First-principles data

Formula & Symmetry & System & Theory & Remark & net spin moment [μB/atom] & experiment \\
\hline
gamma′-trinickel aluminide & Pm$\bar{3}$m, no. 221 & under an applied pressure of 12 GPa & DFT-LDA & doubtful: the smearing may have much effect on the result & 0.00 & Ni3Al (Pm-3m) at ambient pressure: saturation moment per atom 0.0563 μB (magnetization measurement) \\
NiIBr & - & nanosheet & DFT (r2SCAN) & - & 0.67 & - \\
perovskite yttrium orthochromite & - & opposite spins on successive (001) layers & hybrid DFT (HSE06) & - & 0.00 & - \\
FeCoNi2B4 & Pmm2 & - & rSCAN & - & 0.23 & - \\
ZnNi$_{4}$Mn$_{2}$Ge & C2/m, no. 12 & +2.4% uniaxial strain parallel to [001] & WC & - & 1.00 & - \\
CaZrMn2Co2 & Imm2 & +2% biaxial strain in the (001) plane, other dimensions held & DFT (PBEsol) & - & 0.91 & - \\
manganous sulfide & Cmc2$_{1}$, no. 36 & +0.5% uniaxial strain parallel to [001] & DFT (PBEsol) & - & 0.00 & - \\
Sr2TiRuO6 & P4/mmm & +2.4% biaxial strain in the (001) plane, other dimensions held & DFT (PBEsol) & doubtful & 0.06 & - \\
V$_{2}$Cu$_{6}$O$_{7}$ & P2$_{1}$/c, no. 14 & - & PBE+U & - & 0.13 & - \\
FeAg$_{2}$GeTe$_{4}$ & I$\bar{4}$2m, no. 121 & - & WC & not the ground state & 0.43 & - \\
B2 AuTi & - & - & PW91 & - & 0.43 & - \\
Rh$_{3}$TaLi$_{4}$O$_{8}$ & R$\bar{3}$m, no. 166 & - & LAK & - & 0.12 & - \\